Calculated properties

* α-gallium oxide in R-3c, no. 167, F$_{i}$, in the q = -1 charge state: DFT-HSE06 distance from F to Ga (the 2 nearest Ga) 1.89 Å, stretching force constant between F and Ga (the 2 nearest Ga) 7.3 eV/Å², distance from F to O (the 6 nearest O) 2.27 Å, stretching force constant between F and O (the 6 nearest O) 7.1 eV/Å²